Compound; Case; Theory; Remark; Result
amorphous oxide with a metal composition of In:Ga:Zn = 5:1:6; In atom (bonded to 6 O at 2.19 to 2.42 Å), pristine structure from quench run 3; LAK on r2SCAN geometries; "such values missed their lab check, which had only other elements; a learned potential made the glass"; quadrupole coupling C_Q of ¹¹⁵In 106 MHz
reaction Ru(cod)(CO)3(g) + 2 CH3CH(CH3)OH(g) → Ru(s) + 2 CH3C(CH2)OH(g) + 4 C2H4(g) + 3 CO(g); cod: 1,5-cyclooctadiene; r2SCAN+rVV10//rev-vdW-DF2; this method missed its lab check, putting depositions too far uphill; "electronic reaction energy 6.72 eV; reaction free energy with each gas at 1 bar (200 °C) 1.45 eV; reaction free energy with each gas at 1 bar (300 °C) 0.46 eV; reaction free energy with each gas at 1 bar (400 °C) -0.51 eV"
Sb substituting for Si at the coincidence interface of C54 TiSi2(001) with Ru(0001); interfacial solute concentration 1 atom per 0.79 nm², surface meshes matched 1:3, azimuthal rotation 29.9°, epitaxial strains in Ru of 2% and 1.4%, Miller indices for a < b < c; DFT-r2SCAN; "not checked against measurements; an idealized interface, with no sites tried inside the Ru"; segregation energy from a substitutional site in bulk TiSi2 (negative if bound) (most stable site) -0.08 eV
gaseous ZrF4(thf); name: tetrafluoro(tetrahydrofuran)zirconium; binary-encounter-Bethe (BEB) theory on Hartree-Fock orbitals with an ωB97M-V threshold; "not checked against measurements; Hartree-Fock's electronic state may differ from DFT's"; "total electron-impact ionization cross section at 100 eV 17.0 Å²; total electron-impact ionization cross section at 200 eV 14.9 Å²; total electron-impact ionization cross section at 500 eV 9.52 Å²; total electron-impact ionization cross section at 1000 eV 5.97 Å²"